Computed values

Silicon incorporated on the gallium sublattice adjacent to a missing arsenic atom in cubic GaAs (charge +1, spin 1/2, about Cs symmetry, nucleus: As with 1 Si at 2.39 Å and 3 Ga at 2.49 Å, 2.39 Å from the atom with the most spin) was studied in DD-PBE0 on HSE06 geometries (remark: this charge is never the stable one; the isotropic part lacks core polarization), where its isotropic part of the ⁷⁵As hyperfine interaction equals 36.7 MHz and its ⁷⁵As anisotropic hyperfine constant b (A∥ = a + 2b) equals 16.6 MHz.